{"formula": "baddeleyite-type HfO2", "case": "(Lu_Hf–Lu_Hf) defect complex, total spin moment of 1 μB in the +1 charge state and 0 μB in the 0 charge state", "xc": "r²SCAN", "remark": "one charge would lose its carrier to a band; the host also self-traps holes; from an extrapolated curve; such barriers missed their lab check, and real ones can be far lower", "classical capture barrier from the configuration-coordinate curves (hole capture at charge 0) [eV]": 0.20, "Marcus capture barrier (hole capture at charge 0) [eV]": 0.21}
{"formula": "rutile GeO2", "sg": "P42/mnm", "case": "vanadium (V, which isn't a vacancy) on Ge's site, net spin 1 μB at charge 0 and 2 μB at charge -1", "xc": "HISS", "remark": "such barriers missed their lab check, and real ones can be far lower", "classical capture barrier from the configuration-coordinate curves (electron capture at charge 0) [eV]": 0.36, "Marcus capture barrier (electron capture at charge 0) [eV]": 0.36, "classical capture barrier from the configuration-coordinate curves (hole capture at charge -1) [eV]": 0.93, "Marcus capture barrier (hole capture at charge -1) [eV]": 0.89}
{"formula": "diamond cubic Si", "sg": "Fd-3m", "case": "(N_Si–Ge_Si) defect complex, total spin moment of 1 μB in the 0 charge state and 0 μB in the -1 charge state", "xc": "HISS", "remark": "from an extrapolated curve; such barriers missed their lab check, and real ones can be far lower", "classical capture barrier from the configuration-coordinate curves (hole capture at charge -1) [eV]": 0.47}
{"formula": "4H-SiC", "case": "(Ti_Si–P_C) defect complex, on the quasi-cubic site of C and the quasi-cubic site of Si, net spin 0 μB at charge +1 and 1 μB at charge 0", "xc": "r²SCAN", "remark": "from an extrapolated curve; such barriers missed their lab check, and real ones can be far lower", "classical capture barrier from the configuration-coordinate curves (electron capture at charge +1) [eV]": 0.06}
{"formula": "wurtzite GaN", "sg": "P63mc", "case": "Ca on Ga's site next to P on N's site, net spin 1 μB at charge 0 and 0 μB at charge -1", "xc": "HISS", "remark": "the pair isn't bound at some charges; such barriers missed their lab check, and real ones can be far lower", "classical capture barrier from the configuration-coordinate curves (electron capture at charge 0) [eV]": 1.65, "Marcus capture barrier (electron capture at charge 0) [eV]": 1.66, "Marcus capture barrier (hole capture at charge -1) [eV]": 0.30}
{"formula": "2H-AlN", "case": "C_Al, total spin moment of 0 μB in the +1 charge state and 1 μB in the 0 charge state", "xc": "r²SCAN", "remark": "one vibration describes it poorly; the carrier changes its orbital on the way; from an extrapolated curve; such barriers missed their lab check, and real ones can be far lower", "classical capture barrier from the configuration-coordinate curves (electron capture at charge +1) [eV]": 0.10, "Marcus capture barrier (electron capture at charge +1) [eV]": 0.00, "classical capture barrier from the configuration-coordinate curves (hole capture at charge 0) [eV]": 1.53, "Marcus capture barrier (hole capture at charge 0) [eV]": 0.25}
{"formula": "Hf1 O4 Zr1", "sg": "Pc", "case": "N_i, net magnetization 0 μB (q = +3), 1 μB (q = +2), metastable geometry for q = +3", "xc": "DD-r2SCAN", "remark": "the host also self-traps holes; such barriers missed their lab check, and real ones can be far lower", "classical capture barrier from the configuration-coordinate curves (hole capture at charge +2) [eV]": 0.00, "Marcus capture barrier (hole capture at charge +2) [eV]": 0.00}
{"formula": "wurtzite ZnO", "sg": "P63mc", "case": "N on O's site next to interstitial H, net spin 1 μB at charge +3 and 0 μB at charge +2", "xc": "r²SCAN", "remark": "one charge is never the lowest (negative U); the pair isn't bound at some charges; one charge would lose its carrier to a band; such barriers missed their lab check, and real ones can be far lower", "classical capture barrier from the configuration-coordinate curves (hole capture at charge +2) [eV]": 0.57}
{"formula": "α-Al2O3", "case": "Si_Al, net magnetization 1 μB (q = 0), 0 μB (q = -1), metastable geometry for q = -1", "xc": "HISS", "remark": "one charge is never the lowest (negative U); such barriers missed their lab check, and real ones can be far lower", "classical capture barrier from the configuration-coordinate curves (electron capture at charge 0) [eV]": 0.00, "Marcus capture barrier (electron capture at charge 0) [eV]": 0.01}
{"formula": "rutile (TiO2)", "case": "Ta_Ti, total spin moment of 0 μB in the +1 charge state and 1 μB in the 0 charge state", "xc": "HISS", "remark": "the carrier changes its orbital on the way; depends on the cell's size; the host also self-traps holes; such barriers missed their lab check, and real ones can be far lower", "classical capture barrier from the configuration-coordinate curves (hole capture at charge 0) [eV]": 1.31, "Marcus capture barrier (hole capture at charge 0) [eV]": 1.40}
{"formula": "β-Ga2O3", "sg": "C2/m", "case": "C on O's site next to a vacancy of O, on the O site with 3 Ga neighbours at a mean 1.91 Å and the O site with 4 Ga neighbours at a mean 2.01 Å, net spin 0 μB at charge +2 and 1 μB at charge +1, in a metastable form at charge +2", "xc": "HSE06", "remark": "one charge is never the lowest (negative U); the host also self-traps holes; such barriers missed their lab check, and real ones can be far lower", "classical capture barrier from the configuration-coordinate curves (hole capture at charge +1) [eV]": 0.22, "Marcus capture barrier (hole capture at charge +1) [eV]": 0.19}
{"formula": "zinc-blende GaP", "sg": "F-43m", "case": "Ta on Ga's site, net spin 1 μB at charge +1 and 2 μB at charge 0", "xc": "HISS", "remark": "from an extrapolated curve; such barriers missed their lab check, and real ones can be far lower", "classical capture barrier from the configuration-coordinate curves (hole capture at charge 0) [eV]": 1.45}